At the r2SCAN level, a (101̄1) slab of ordered Hf₀.₅Zr₀.₅N (#166) (terminated by half a plane of Hf, with N beneath) shows an E_vac − EF of 3.57 eV.
According to r2SCAN, the (110) surface of Ti3Co5B2 (P4/mbm) (ending in 2 Ti over TiCo2) has an E_vac − EF of 3.41 eV.
At the r2SCAN+rVV10 level, the (016) surface of CuPt2F12 (P-1) (ending in 2 F (out of CuPt2F12) over PtF4 (out of CuPt2F12), CuPtF8 (out of CuPt2F12), CuPt2F10 (out of CuPt2F12) and CuPt2F12) (remark: The work function lies outside the usual range, so it may be wrong) shows an E_vac − EF of 9.25 eV.
According to r2SCAN, a (013) slab of La₃Y₂Mg₃ (#71) (Y-terminated, with La beneath) has an E_vac − EF of 2.79 eV.
At the r2SCAN level, a (001) slab of CaBe2Ge2-type HoIr₂Si₂ (terminated by half a plane of Ho, with Ir beneath) shows an E_vac − EF of 3.13 eV.
According to r2SCAN, a (11̄0) slab of Eu₈In₃ (#2) (Eu-terminated, with Eu₃In₂ beneath) has an E_vac − EF of 2.92 eV.
At the r2SCAN level, a (201̄) slab of Sc₅SiO₅ (#12) (Sc₂O₃-terminated, with Sc beneath) shows an E_vac − EF of 2.08 eV.
At the r2SCAN level, a (101̄0) slab of Ca₃AuAl₃Si₂ (#189) (Ca-terminated, with Si beneath) shows an E_vac − EF of 2.90 eV.
At the r2SCAN level, the (111) surface of CaIn (Pm-3m) (ending in Ca over In) shows an E_vac − EF of 2.53 eV.
At the r2SCAN level, the (101) surface of YMnRuGe2 (I-4m2) (ending in Mn over Ge) shows an E_vac − EF of 4.10 eV.
At the r2SCAN level, a (100) slab of Sr₃Cu₂Ga₄ (#12) (terminated by half a plane of Sr, with Ga beneath) shows an E_vac − EF of 2.70 eV.
At the r2SCAN level, a (101) slab of Pr₂Ni₂Sn (#71) (Sn-terminated, with Pr beneath) shows an E_vac − EF of 4.00 eV.
At the r2SCAN level, a (001) slab of Sc₈Te₃ (#12) (Te-terminated, with Sc and ScTe beneath) shows an E_vac − EF of 3.80 eV.
At the r2SCAN level, the (010) surface of ZnVSF5 (P-1) (ending in F (out of 3 F) over S) shows an E_vac − EF of 5.91 eV.
According to r2SCAN, a (001) slab of MgNi₂O₃(O₂) (#63) (O-terminated, with Ni beneath) has an E_vac − EF of 5.55 eV.
At the r2SCAN level, a (011̄1) slab of LiYCu₂P₂ (#164) (terminated by half a plane of Li, with Cu beneath) shows an E_vac − EF of 3.07 eV.